First-principles data

a mean-field microkinetic model on RPBE//rev-vdW-DF2 (worse than guessing on published processes) predicts that thermal ALD of Rh on Rh(111) from Rh(CH2CHCHCH2)Cp, then N2O (doses: 10 Pa for 2 s then 100 Pa for 10 s, with 5 s purges) (remark: this model missed its lab check; the precursor already loosens a ligand as it lands; the model has no sink for the precursor's carbon, so any that stays limits growth; no growth of Rh, with solid C favoured; that may be false, as this functional puts deposition too far uphill) has a net Rh growth per cycle (100 °C) of 0.00 atoms/nm².